{"compound": "beta-Ga2O3", "space_group": "C2/m", "system": "C on O's site next to N on O's site, charge -1, on the O site with 3 Ga at 1.84 to 1.94 Å, atom: C with 1 N at 1.56 Å and 3 Ga at 1.93 to 1.97 Å, part of the defect", "method": "r²SCAN ΔSCF", "remark": "such values missed their lab check", "initial-state part of the C 1s shift (relative to interstitial C at charge +4) [eV]": -8.40}
{"compound": "bare Cu(111)", "system": "C atom (bonded to 3 H and Si; one of 3 alike) of intact adsorbed SiMe3(OMe), coverage 1.14 per nm²", "method": "r²SCAN ΔSCF on r²SCAN+rVV10 geometries", "remark": "not checked against measurements", "initial-state part of the C 1s shift (relative to C bonded to 3 H and Si in gaseous SiMe3(OMe), after adding the adsorbate-free surface's work function) [eV]": 1.15}
{"compound": "Ru(0001), with a full layer of H in fcc hollows", "system": "C atom (in CH4, which has no bond to the surface; bonded to 4 H) of reacted AlMe2(OiPr) (split into C4H10AlO (on Ru) and CH4 (with H from the slab, with no bond to the surface)), coverage 0.99 per nm²", "method": "r²SCAN ΔSCF on r²SCAN+rVV10 geometries", "remark": "not checked against measurements; other products may be lower", "initial-state part of the C 1s shift (relative to C bonded to 3 H and Al in gaseous AlMe2(OiPr), after adding the adsorbate-free surface's work function) [eV]": 0.91}
{"compound": "bare RuAl(110)", "system": "C atom (bonded to 3 H and Si; one of 2 alike) of intact adsorbed SiMe2(NMe2)2, coverage 1.00 per nm²", "method": "r²SCAN ΔSCF on r²SCAN+rVV10 geometries", "remark": "not checked against measurements", "initial-state part of the C 1s shift (relative to C bonded to 3 H and Si in gaseous SiMe2(NMe2)2, after adding the adsorbate-free surface's work function) [eV]": 1.77}